DFT results

Calculations on the C_B–V_B complex in cubic BN (space group F-43m) (charge 0, spin 1, about Cs symmetry, nucleus: B with 4 N at 1.51 to 1.58 Å, 3.04 Å from the atom with the most spin, mean of 2 alike) with PBEsol on HSE06 geometries yield an isotropic ¹¹B hyperfine coupling constant of -6.07 MHz, a ¹¹B anisotropic hyperfine constant b (A∥ = a + 2b) of 1.03 MHz, a ¹¹B quadrupolar coupling constant C_Q of -0.50 MHz and an atomic spin population (Voronoi partitioning) of -0.002 electrons.